Formula & Space group & Case & Functional & Remark & Orientationally averaged effective hole mass (harmonic average) [m₀] \\
\hline
Pb2TiSnO6 & Pmm2 & - & GGA-PBE & - & 0.573 \\
LiS2O2Cl & Imm2 & - & PBEsol+D3(BJ) & - & 1.464 \\
tetragonal Ba$_{3}$In$_{2}$O$_{6}$ & I4/mmm & - & DFT-LDA & - & 0.989 \\
MgZn2O3 & P3m1 & - & GLLB-SC & - & 1.109 \\
rhombohedral Na$_{2}$Ba$_{6}$BiAsO$_{12}$ & R$\bar{3}$ & - & DFT-LDA & doubtful & 3.037 \\
orthorhombic Mg$_{4}$HfTiS$_{8}$ & P222$_{1}$ & - & MS2 & - & 0.755 \\
GeBr4 & P-43m & - & r2SCAN+D3(BJ) & - & 2.500 \\
tetragonal Li$_{2}$AlInTe$_{4}$ & I$\bar{4}$ & - & r²SCAN & - & 0.491 \\
tetragonal Pb$_{2}$ZrSnO$_{6}$ & P4/mmm & at 9 GPa & GGA-PBE & doubtful & 0.493 \\
monoclinic SnSiGeO$_{6}$ & P2 & at 4 GPa & DFT-LDA & doubtful & 2.226 \\
Ga2ScAlO6 & P1 & +1.5% biaxial strain in the (100) plane & GGA-PBEsol & doubtful & 3.370 \\
CsSrCl3 & P1 & - & GGA-PBE & doubtful & 2.250 \\